{"formula": "fluorine incorporated in place of oxygen in a low-density amorphous InGaZnO4 network (mass density 5.24 g/cm³)", "case": "at an O site originally bonded to Ga at 1.84 Å, Ga at 1.84 Å, Zn at 2.04 Å", "xc": "DFT-r2SCAN", "remark": "a learned potential made the glass; not checked against measurements; one site in one model; in a larger cell the conduction band may take its electrons; the ion has left its site, so it's more like an interstitial near a neutral vacancy", "E_CBM - E(+/-) [eV]": -0.61}
{"formula": "nitrogen incorporated in place of oxygen in an amorphous In-Zn-O network (In-to-Zn ratio of 1 to 3)", "case": "at an O site originally bonded to Zn at 1.97 Å, Zn at 1.99 Å, Zn at 2.06 Å, In at 2.22 Å", "xc": "DFT-HSE06", "remark": "a learned potential made the glass; not checked against measurements, and a related check on crystals missed; a single hole may be bound too weakly; one site in one model", "E_CBM - E(+/0) [eV]": 0.63, "E_CBM - E(0/-) [eV]": 0.87, "E(+/0) - E_VBM [eV]": 1.51, "E(0/-) - E_VBM [eV]": 1.27}
{"formula": "an interstitial O2 molecule in amorphous In-Zn oxide (In:Zn = 2:1)", "case": "at a site beside a void where it rests at charge 0 as a triplet O2 molecule, with O bonded to no metal, and O bonded to no metal", "xc": "HISS", "remark": "a learned potential made the glass; not checked against measurements, and a related check on crystals missed; one site in one model", "E_CBM - E(0/2-) [eV]": 1.00, "E_CBM - E(0/-) [eV]": 1.40, "E_CBM - E(-/2-) [eV]": 0.61}
{"formula": "interstitial O2 molecule in amorphous In-Ga-Zn oxide (In:Ga:Zn = 1:2:1)", "case": "at a site beside a void where it rests at charge 0 as a triplet O2 molecule, with O bonded to Zn at 2.37 Å, and O bonded to no metal", "xc": "HSE06 (relaxed in HSE06)", "remark": "a learned potential made the glass; not checked against measurements, and a related check on crystals missed; one site in one model; includes a lasting rearrangement of the glass", "E_CBM - E(0/2-) [eV]": 0.78, "E_CBM - E(0/-) [eV]": 0.85, "E_CBM - E(-/2-) [eV]": 0.71}